Crystal; Space group; Functional; Result
tetragonal Au1 Cu4 Pd3; P4/mmm, tetragonal; DFT (r2SCAN); resistivity × MFP, worst axis 14.4 ×10⁻¹⁶ Ω m²
orthorhombic Cu6 In6 Sc1; Immm, orthorhombic; DFT (r2SCAN); resistivity × MFP, worst axis 18.5 ×10⁻¹⁶ Ω m²
Sr2LaIrO6; P21/c; DFT (r2SCAN); "resistivity × MFP, worst axis 139 ×10⁻¹⁶ Ω m²; transport spin polarization -100 %"
ScTiRh4Al2; P4/mmm; DFT (r2SCAN); resistivity × MFP, worst axis 16.0 ×10⁻¹⁶ Ω m²
ZrNi2Pt; I-4m2; DFT (r2SCAN); resistivity × MFP, worst axis 16.6 ×10⁻¹⁶ Ω m²
ZrCrAl6; P4/mmm; DFT (r2SCAN); "resistivity × MFP, worst axis 22.9 ×10⁻¹⁶ Ω m²; transport spin polarization -26 %"
MgPt2Zn; Cmmm; DFT (r2SCAN); resistivity × MFP, worst axis 14.4 ×10⁻¹⁶ Ω m²
orthorhombic Ag1 La1; Pnma, orthorhombic; DFT (r2SCAN); resistivity × MFP, worst axis 32.0 ×10⁻¹⁶ Ω m²
monoclinic Ca3 Mg1 Ni2; C2/m, monoclinic; r2SCAN+rVV10; resistivity × MFP, worst axis 28.3 ×10⁻¹⁶ Ω m²
orthorhombic In4 La1 Ru1; Cmcm, orthorhombic; DFT (r2SCAN); resistivity × MFP, worst axis 32.3 ×10⁻¹⁶ Ω m²
Cs3Ce2ZrS6; C2/m; r2SCAN+rVV10; resistivity × MFP, worst axis 66.3 ×10⁻¹⁶ Ω m²
tetragonal Nb1 Ni12 Ti3; P4/mmm, tetragonal; DFT (r2SCAN); resistivity × MFP, worst axis 35.7 ×10⁻¹⁶ Ω m²
tetragonal Au1 Sn3 Sr2 Zn4; P-4m2, tetragonal; DFT (r2SCAN); resistivity × MFP, worst axis 52.1 ×10⁻¹⁶ Ω m²
rhombohedral La3 Ni2; R-3c, rhombohedral; DFT (r2SCAN); resistivity × MFP, worst axis 36.9 ×10⁻¹⁶ Ω m²
RhPtIn4; P4/mmm; DFT (r2SCAN); resistivity × MFP, worst axis 10.9 ×10⁻¹⁶ Ω m²
Ca3Zn6Ge5; Pmmn; DFT (r2SCAN); resistivity × MFP, worst axis 77.4 ×10⁻¹⁶ Ω m²